First-principles data

| crystal | system | theory | remark | result |
|---|---|---|---|---|
| wurtzite ZnS with Ca on 25% of the cation sites | stress-free, one quasi-random Zn36Ca12S48 cell | DFT-PBEsol | not checked against measurements | longitudinal sound speed along c at open circuit 4.78 km/s |
| nonpolar Pbcn phase of HfO2 with 3.12% of the cations replaced by Al, 3.12% by Y and 1.56% of the O atoms removed for charge neutrality | zero pressure, one Hf30AlYO63 SQS | DFT (r2SCAN) | not checked against measurements | shortest edge of the pseudocubic cell 4.924 Å; middle edge of the pseudocubic cell 5.214 Å; longest edge of the pseudocubic cell 5.707 Å |
| Q³ α-cristobalite SiO2(101) surface (4.9 SiOH nm⁻²) | band of the antisymmetric deformation of CH3 bonded to Si (6 modes per cell) at the reacting site after the step O-H* + SiMe3(NMe2) → O-SiMe3* + HNMe2, A_cell = 1.6 nm² | rev-vdW-DF2 | such values missed their lab check in r2SCAN+rVV10; the product may have lower forms | harmonic wavenumber (intensity-weighted mean) 1413 cm-1 |
| gas-phase protolysis MoCp2Cl2 + HI → MoCp2ClI + HCl | - | r²SCAN-D4//ωB97X-D3(BJ) | the same calculation in ωB97M-V missed its lab check on transition metals' reaction enthalpies | reaction enthalpy at 298 K -15.0 kJ/mol |
| H2 on PF3/Ru(0001) at a precoverage of 2.9 PF3/nm² | lateral cell area: 1.02 nm² | rev-vdW-DF2 | - | shortest bond from adsorbate H to surface Ru 1.74 Å; H-H bond length within the adsorbate 0.91 Å |
| LaLuO3 perovskite | (111)-oriented film under 0% biaxial strain, Pnma phase | DD-PBE0 on r²SCAN+rVV10 geometries | not checked against measurements; 4f levels left out | calculated band gap 6.98 eV |
| amorphous oxide of Ga and Zn in the atomic ratio 1:5 | Zn atom (neighbours O at 1.94, 1.94 and 2.05 Å; H at 1.62 Å; nearest metal Zn at 2.93 Å; 1.62 Å from the defect) at an O vacancy holding one H (charge -1; as H on metal; the missing O was bonded to 5 Zn; nearest metals Zn at 2.0 Å, Zn at 2.0 Å, Zn at 2.2 Å, Zn at 2.4 Å and Zn at 2.5 Å) | LAK ΔSCF on r²SCAN geometries | not checked against measurements; a learned potential made the glass; it may ionize in a larger cell; metals trap two of the electrons, and in HSE06 such forms are almost never as stable as charge +1; without the cell's charged background, about 0.2 eV higher per unit of positive charge | core-level Zn 2p binding-energy shift (relative to its element's mean in the defect-free film) -0.22 eV |
| C-type yttrium sesquioxide | interstitial Si atom (Si_i), lowest-energy state along the hop path | hybrid DFT (HSE06) | a rival form or path lies close; not checked against measurements | lowest principal value of the elastic dipole (positive if it expands the crystal) (charge 0) 6.9 eV; middle principal value of the elastic dipole (positive if it expands the crystal) (charge 0) 15.7 eV; highest principal value of the elastic dipole (positive if it expands the crystal) (charge 0) 22.7 eV |